Calculated properties

amorphous mixed oxide of indium, gallium and zinc in the atomic proportions 5:1:6, O atom (bonded to 1 In and 3 Zn; 3.01 Å from the defect) at interstitial H (charge -1; as a hydroxyl; nearest metals Zn at 2.3 Å, Zn at 2.4 Å, Zn at 2.8 Å, Zn at 2.8 Å and In at 2.8 Å) by LAK on r2SCAN geometries (remark: such values missed their lab check; a learned potential made the glass; it may ionize in a larger cell; metals trap two of the electrons, and in HSE06 such forms are almost never as stable as charge +1; includes a lasting rearrangement of the glass; the sign means little, as η is near 1) → quadrupole coupling C_Q of ¹⁷O -2.60 MHz
tetragonal (P42/nmc) Hf0.5Zr0.5O2 with Ti on 6.25% of the cation sites, clamped to the polar phase's (001) plane at +1% biaxial strain, in its own lowest orientation, one quasi-random Hf15Zr15Ti2O64 cell by HSE06 on r2SCAN+rVV10 geometries (remark: not checked against measurements; the tetragonal cell is distorted, and is tetragonal only on average) → highest filled level relative to the polar Pca21 film's (aligned at the anions) -0.15 eV, lowest empty level relative to the polar Pca21 film's (aligned at the anions) 0.37 eV
hydroxylated monoclinic HfO2(001), with 7.6 bridging OH per nm², C atom (in C6H17HfN2O; bonded to 3 H and C; one of 2 alike) of the adsorbed product of the step O-Hf(NEtMe)3* + H2O → O-Hf(NEtMe)2(OH)* + HNEtMe (earlier: Hf(NEtMe)4 binds at O-H and loses NEtMe as HNEtMe), coverage 0.95 per nm² by HSE06 ΔSCF on r2SCAN+rVV10 geometries (remark: its lab check passed, but had no case like this; the product may have lower forms) → core-level C 1s binding energy (from the vacuum level of the adsorbate-free surface, calibrated to one measured line) 289.56 eV
an adatom of K on free-standing monolayer GaS by r2SCAN+rVV10 + spin-orbit coupling (remark: a carrier spreads over the cell; such values missed their lab check) → transition level above valence band (+1/0) 2.40 eV, transition level below conduction band (+1/0) 0.40 eV, transition level relative to the vacuum level (+1/0) -4.09 eV, transition level above valence band (0/-1) 2.71 eV, transition level below conduction band (0/-1) 0.09 eV, transition level relative to the vacuum level (0/-1) -3.78 eV
surface decomposition of CH3CH2CH* to CH3CH2C* + H* on the Si termination of tetragonal-phase MoSi2(112) by rev-vdW-DF2 (remark: this method missed its lab check) → activation barrier from the adsorbed reactant 0.71 eV
amorphous InGaZnO4 bearing 6.9 OH groups per square nanometer, C atom (in C10H14InO4; bonded to O and 2 C; one of 4 alike) of the adsorbed product of the step O-H* + In(acac)3 → O-In(acac)2* + Hacac, coverage 0.86 per nm² by r2SCAN on r2SCAN+rVV10 geometries (remark: one small patch, and a learned potential made the glass; the surface is metastable, as it has a lower form; the product may have lower forms) → Bader charge of C (ground state) 0.79 e, range of the initial-state C 1s shifts over the like atoms (highest less lowest) 0.11 eV
zinc-blende gallium monoarsenide [#216], H–H defect pair (H_i–H_i), charge 0, Cs but nearly D2d symmetry, local vibrational mode: the 3rd highest of 4, mainly a rattling of the whole H2 molecule by r²SCAN → harmonic wavenumber 710 cm-1, harmonic wavenumber (64-site cell, one k-point) 718 cm-1, harmonic wavenumber (D in place of H at both of the defect's H) 505 cm-1
gas-phase reaction MoO2(acac)2 + NH3 → MoO2(NH2)(acac) + Hacac, acac: acetylacetonato by transition-state theory on PBE0-D3(BJ)//ωB97M-V (remark: not checked against measurements; the saddle lies below the separated products; the barrier from the reactants' complex may be much higher) → log10 of the rate per molecule in s⁻¹ under 100 Pa of the co-reactant (200 °C) -0.5, log10 of the rate per molecule in s⁻¹ under 100 Pa of the co-reactant (300 °C) -0.1, log10 of the rate per molecule in s⁻¹ under 100 Pa of the co-reactant (400 °C) 0.2
V + Sb system (two neutral atoms in free space), lowest electronic state found, relative to the separate atoms by scalar-relativistic MP2 (remark: not checked against measurements) → interaction energy (2 Å apart) 0.797 eV, interaction energy (2.2 Å apart) -0.850 eV
the reaction SiBr2CH3* → CH3* + SiBr2* on Si-terminated Mo3Si(110) by harmonic transition-state theory on optB88-vdW//rev-vdW-DF2 (remark: the same calculation in rev-vdW-DF2 missed its lab check on barriers) → log10 of the forward rate constant in s⁻¹ (200 °C) -1.3, log10 of the forward rate constant in s⁻¹ (300 °C) 1.1, log10 of the forward rate constant in s⁻¹ (400 °C) 2.8, log10 of the backward rate constant in s⁻¹ (300 °C, per site at unit coverages) 4.1
bare TiN(100), bis(ethylcyclopentadienyl)ruthenium adsorbed on a full inhibitor layer of thiophene (bound by thiophene → C4H3S* + ½ H2; 3.9 per nm²), less one molecule per cell,, 1.78 nm² cell, gas at 10 Pa by transition-state theory on r2SCAN+rVV10 (remark: not checked against measurements; with estimated vibrations) → log10 of the equilibrium fractional coverage by the intact molecule, ignoring reactions (250 °C) -3.6
H elimination from cyclo[CH2CHCHCHCHCH]* to give C6H6* and H* on the (111) facet of Ni by optB88-vdW//rev-vdW-DF2 (remark: the same calculation in rev-vdW-DF2 missed its lab check) → activation barrier from the adsorbed reactant 0.44 eV